First-principles data

monoclinic HfO2 (P21/c), La on Hf's site next to interstitial Li by DFT-HSE06 => binding energy (positive if they attract) (Fermi level at mid-gap) 0.36 eV, binding energy (positive if they attract) (between neutral defects) 5.05 eV